We ran derived from a search for surface states (r²SCAN) on Zn$_{2}$AlO$_{2}$N [#36] and found that its semi-local surface gap normalised to the bulk value, E$_{g}$,surf/E$_{g}$,bulk is 95 %.